Simulation summary

[ωB97X-D3(BJ)] gaseous TaF4(NiPr2)⁺, doublet, cation of: (diisopropylamido)tetrafluorotantalum (remark: the ion is at best metastable): shortest Ta-F distance (center to ligand) = 1.823 Å, longest Ta-F distance (center to ligand) = 1.866 Å, Ta-N distance = 2.162 Å, smallest F-Ta-F angle = 96 degrees, largest F-Ta-F angle = 159 degrees, smallest F-Ta-N angle = 80 degrees